| Compound | Symmetry | System | Functional | Remark | Result |
|---|---|---|---|---|---|
| gaseous ZrMe | - | name: methylzirconium | ωB97M-V//ωB97X-D3(BJ) | - | Zr 4d contribution to the orbital occupied by the extra electron at the optimized anion geometry 94 %; rms radius of the added electron's orbital at the anion equilibrium geometry 1.5 angstrom |
| gaseous IrCp | - | name: (cyclopentadienyl)iridium | binary-encounter-Bethe (BEB) theory on Hartree-Fock orbitals with an ωB97M-V threshold | not checked against measurements; Hartree-Fock's electronic state may differ from DFT's | σ$_{ion}$ (total, electron impact, 8 eV) 0.381 Å²; σ$_{ion}$ (total, electron impact, 10 eV) 1.15 Å²; σ$_{ion}$ (total, electron impact, 12 eV) 2.42 Å²; σ$_{ion}$ (total, electron impact, 15 eV) 4.42 Å²; σ$_{ion}$ (total, electron impact, 20 eV) 7.95 Å²; σ$_{ion}$ (total, electron impact, 30 eV) 12.9 Å² |
| ZrCl$_{4}$ adsorbed on H-terminated Ge(100)-(2×1) with one H per dimer atom | - | undissociated, 0.78 molecules/nm² | r2SCAN+rVV10 | not checked against measurements | energy of adsorption, negative when adsorption is favorable -0.57 eV |
| non-crystalline Si$_{2}$N$_{2}$O | - | reaction Si-N + H2O → Si-OH + H-N of one molecule with one Si-N bond, one scissile bond (1.87 Å) chosen for a low-lying product state, attacked Si centre bound to 1 O and 3 N, leaving-group N bound to 3 Si at 89° and 153° to the scissile bond | r2SCAN on r2SCAN+rVV10 geometries | not checked against measurements; a learned potential made the glass | energy of the pre-reaction complex relative to the gas-phase molecule and the bare glass -0.25 eV |
| gaseous InMe2(OSiMe3)⁻ | - | doublet, anion of: dimethyl(trimethylsiloxo)indium | ωB97X-D3(BJ) | - | shortest distance from the central indium atom to a ligand carbon atom 2.210 angstrom; longest In–C distance from the central atom to a ligand 2.221 angstrom; internuclear separation R(In–O) 2.115 angstrom; ∠C–In–C 113 deg; smallest angle subtended at indium by its carbon and oxygen neighbours 102 deg; largest angle subtended at In by C and O 104 deg |
| cubic Au | #225 | gold-vacancy-assisted migration of gold-site tungsten, path: the lowest for long-range travel | DFT (PBEsol) | - | diffusion barrier 1.89 eV |
| indium zinc oxide (amorphous, 1 In per 3 Zn) | - | O atom (bonded to 2 In and 2 Zn; 2.94 Å from the defect) at interstitial H (charge -1; as H on metal; nearest metals Zn at 1.6 Å, Zn at 1.9 Å, In at 2.7 Å, Zn at 2.9 Å and Zn at 2.9 Å) | DFT (r2SCAN) | such values missed their lab check; a learned potential made the glass; usually not the lowest form at this charge; includes a lasting rearrangement of the glass | ¹⁷O quadrupolar coupling constant C_Q 1.89 MHz; EFG asymmetry parameter η 0.51 |
| CH$_{2}$CO/Rh(211) adsorption system | - | - | rev-vdW-DF2 | this method missed its lab check on binding energies | harmonic free energy of adsorption at 10 Pa and 200 °C -0.73 eV; harmonic free energy of adsorption at 10 Pa and 300 °C -0.44 eV; harmonic free energy of adsorption at 10 Pa and 400 °C -0.17 eV |